Computed values

tetragonal La2InO2 [I4/mmm]
functional: r²SCAN
highest magnetic moment on any atom: 0.65 μ_B
μ0M: 0.00 T
min(E_non-FM) − EFM: -32 meV per magnetic atom

tetragonal MnCo8 [I4/mmm]
functional: r²SCAN
highest magnetic moment on any atom: 3.47 μ_B
μ0M: 2.09 T
magnitude of the spin polarization at the Fermi level: 52 %
min(E_non-FM) − EFM: 89 meV per magnetic atom

Gd6WO12 [R-3]
functional: r2SCAN+rVV10
highest magnetic moment on any atom: 6.83 μ_B
μ0M: 0.00 T
min(E_non-FM) − EFM: -5 meV per magnetic atom

monoclinic Ni3In2O8 [C2/m]
functional: r²SCAN
highest magnetic moment on any atom: 1.57 μ_B
μ0M: 0.00 T
min(E_non-FM) − EFM: -3 meV per magnetic atom

tetragonal Sr4CuZnW2O12 [P4/m]
functional: r²SCAN
highest magnetic moment on any atom: 0.71 μ_B
μ0M: 0.00 T
min(E_non-FM) − EFM: -2 meV per magnetic atom

orthorhombic TlSr2La2Ni2O9 [Fmm2]
functional: r²SCAN
highest magnetic moment on any atom: 1.25 μ_B
μ0M: 0.00 T
magnitude of the spin polarization at the Fermi level: 0.00 %
min(E_non-FM) − EFM: -7 meV per magnetic atom

tetragonal Ca3Mn2O7 [I4/mmm]
functional: r²SCAN
highest magnetic moment on any atom: 2.36 μ_B
μ0M: 0.00 T
min(E_non-FM) − EFM: -89 meV per magnetic atom

monoclinic Sr7Cu16ZnO24 [C2]
functional: r2SCAN+U
highest magnetic moment on any atom: 0.60 μ_B
μ0M: 0.00 T
min(E_non-FM) − EFM: -142.7 meV per magnetic atom

orthorhombic Ba4Co3O10 [Cmce]
functional: r²SCAN
remark: the magnetic order is undecided
highest magnetic moment on any atom: 2.86 μ_B
μ0M: 0.00 T

cubic Ta3Cr3N [Fd-3m]
functional: r2SCAN+rVV10
highest magnetic moment on any atom: 0.73 μ_B
μ0M: 0.10 T
magnitude of the spin polarization at the Fermi level: 53 %

cubic Bi4Ir6O19 [I23]
functional: r²SCAN
remark: the magnetic order is undecided
highest magnetic moment on any atom: 0.48 μ_B
μ0M: 0.05 T
magnitude of the spin polarization at the Fermi level: 9 %
min(E_non-FM) − EFM: -10 meV per magnetic atom

MnFeGa2 [Pmmm]
functional: r²SCAN
highest magnetic moment on any atom: 3.37 μ_B
μ0M: 0.00 T
magnitude of the spin polarization at the Fermi level: 0.00 %
min(E_non-FM) − EFM: -73 meV per magnetic atom